{"formula": "amorphous InGaZnO4", "case": "O atom (bonded to 1 In, 1 Ga and 1 Zn; 2.93 Å from the defect) at an O vacancy (charge +2; the missing O was bonded to 1 In, 2 Ga and 1 Zn; nearest metals Ga at 2.3 Å, In at 2.4 Å, Ga at 2.5 Å, Ga at 2.8 Å and Zn at 2.9 Å)", "xc": "HSE06 on r²SCAN geometries", "remark": "such values missed their lab check; a learned potential made the glass", "oxygen-17 quadrupolar coupling C_Q [MHz]": 4.69}